B2GP-PLYP-D3(BJ)//ωB97X-D3(BJ) predicts that the gas-phase dissociative ionization e⁻ + AlMe(nBu) → Al(nBu)⁺ + CH3 + 2 e⁻ (remark: not checked against measurements) has a thermodynamic energy threshold E_thr at 0 K of 9.01 eV. CCSD(T)//ωB97X-D3(BJ) predicts that dissociative electron attachment to gas-phase GaH₂I yielding GaHI⁻ + H (remark: not checked against measurements) has a thermodynamic energy threshold E_thr at 0 K of 1.06 eV. ωB97M-V//ωB97X-D3(BJ) gives the gas-phase DEA reaction AlH(NiPr₂) + e⁻ → Al(NiPr₂) + H⁻ (remark: not checked against measurements) a thermodynamic energy threshold E_thr at 0 K of 0.84 eV. r2SCAN-D4//ωB97X-D3(BJ) gives the gas-phase dissociative electron attachment e⁻ + APTES → CH3CH2OSi(O)(OCH2CH3)CH2CH2CH2NH2 + C2H5⁻ (parent molecule: (3-aminopropyl)triethoxysilane) (remark: not checked against measurements) a thermodynamic energy threshold E_thr at 0 K of 3.83 eV. B2GP-PLYP-D3(BJ)//ωB97X-D3(BJ) predicts that the gas-phase DI process e⁻ + Rh(OH)₂ → 2e⁻ + Rh(OH)⁺ + OH (remark: not checked against measurements; a ground state's spin is unsure) has a thermodynamic energy threshold E_thr at 0 K of 11.69 eV. PBE0-D3(BJ)//ωB97X-D3(BJ) predicts that the gas-phase dissociative ionization e⁻ + GaMe2(vinyl) → GaMe2⁺ + C2H3 + 2 e⁻ (remark: not checked against measurements) has a thermodynamic energy threshold E_thr at 0 K of 9.40 eV. r2SCAN-D4//ωB97X-D3(BJ) gives the gas-phase dissociative electron attachment e⁻ + ZnEt(OtBu) → Zn(OtBu) + C2H5⁻ (remark: not checked against measurements) a thermodynamic energy threshold E_thr at 0 K of 3.16 eV. ωB97M-V//ωB97X-D3(BJ) gives the gas-phase dissociative electron attachment e⁻ + C5F10O → i-C3F7 + CF3CO⁻ (parent molecule: perfluoro(3-methyl-2-butanone)) (remark: not checked against measurements) a thermodynamic energy threshold E_thr at 0 K of 1.70 eV. r2SCAN-D4//ωB97X-D3(BJ) gives the gas-phase DI process e⁻ + FeBr₂(CO) → 2e⁻ + FeBr₂⁺ + CO (remark: not checked against measurements) a thermodynamic energy threshold E_thr at 0 K of 10.00 eV. ωB97M-V//ωB97X-D3(BJ) gives the gas-phase ion-pair dissociation e⁻ + TiCl₄(NH₃) → TiCl₃(NH₃)⁺ + Cl⁻ + e⁻ (remark: not checked against measurements) a thermodynamic energy threshold E_thr at 0 K of 7.01 eV. CCSD(T)//ωB97X-D3(BJ) gives the gas-phase dissociative electron attachment e⁻ + TaCl2(NMe2) → TaCl2⁻ + NMe2 (remark: not checked against measurements; a ground state's spin is unsure) a thermodynamic energy threshold E_thr at 0 K of 2.48 eV. ωB97M-V//ωB97X-D3(BJ) predicts that the gas-phase dissociative ionization e⁻ + SiH3(SMe) → SiH3⁺ + SMe + 2 e⁻ (remark: not checked against measurements) has a thermodynamic energy threshold E_thr at 0 K of 11.58 eV. PBE0-D3(BJ)//ωB97X-D3(BJ) predicts that dissociative electron ionisation of an isolated LaF₃ molecule giving neutral LaF₂, F⁺ and 2 outgoing electrons (remark: not checked against measurements) has a thermodynamic energy threshold E_thr at 0 K of 23.94 eV. CCSD(T)//ωB97X-D3(BJ) predicts that the gas-phase dissociative electron attachment e⁻ + V(NMe2) → V + NMe2⁻ (remark: not checked against measurements; a ground state's spin is unsure) has a thermodynamic energy threshold E_thr at 0 K of 2.47 eV. ωB97M-V//ωB97X-D3(BJ) gives dissociative electron ionisation of an isolated Si₃Cl₈ molecule giving neutral SiCl₃SiCl₂SiCl₂, Cl⁺ and 2 outgoing electrons (parent molecule: octachlorotrisilane) (remark: not checked against measurements) a thermodynamic energy threshold E_thr at 0 K of 17.59 eV. B2GP-PLYP-D3(BJ)//ωB97X-D3(BJ) gives the gas-phase dissociative electron attachment e⁻ + Ta(NtBu)(NH2)3 → Ta(NH2)3⁻ + NtBu (remark: not checked against measurements; spin-contaminated) a thermodynamic energy threshold E_thr at 0 K of 6.60 eV.